Computed values

At the r2SCAN+rVV10 level, a bilayer of boron phosphide on WSSe (Se-W-S from the bottom) sliding from AbA Bc to AbA Ca stacking (stacking order: bottom → top, anions: uppercase, in-plane lattices: strained to match) (remark: not checked against measurements; only one of the two stackings is stable, so it can't switch) shows a shift in the vacuum electrostatic potential step, Δ(V_above − V_below) of -12.0 mV and a switchable 2D polarisation (half the magnitude of the change in vertical dipole per unit area) of 0.053 pC/m.
According to HSE06-D3(BJ) on r2SCAN+rVV10 geometries, a bilayer of MoSiGeN4 (N-Ge-N-Mo-N-Si-N from the bottom) on WSi2N4 sliding from AbBcBbA BcCaCcB to AbBcBbA CaAbAaC stacking (stacking order: bottom → top, anions: uppercase, in-plane lattices: strained to match) (remark: not checked against measurements) has a shift in the vacuum electrostatic potential step, Δ(V_above − V_below) of -221.1 mV and a switchable 2D polarisation (half the magnitude of the change in vertical dipole per unit area) of 0.979 pC/m.
According to HSE06-D3(BJ) on r2SCAN+rVV10 geometries, MoSSe bilayer sliding from AbA BcB to AbA CaC stacking, lower layer S-Mo-Se and upper layer Se-Mo-S from the bottom (out-of-plane pressure of 1 GPa, stacking labeled bottom to top, anions in uppercase) (remark: not checked against measurements) has a shift in the vacuum electrostatic potential step, Δ(V_above − V_below) of 93.2 mV and a switchable 2D polarisation (half the magnitude of the change in vertical dipole per unit area) of 0.412 pC/m.
At the rev-vdW-DF2 level, a bilayer of α-In2Se3-type Al2Te3 (fourfold side down) sliding from AbBcA BaAcB to AbBcA CbBaC stacking (stacking notation starts at the bottom, capitals mark anions) (remark: not checked against measurements; rough, as the gap is nearly or fully closed) shows a shift in the vacuum electrostatic potential step, Δ(V_above − V_below) of 23.5 mV and a switchable 2D polarisation (half the magnitude of the change in vertical dipole per unit area) of 0.104 pC/m.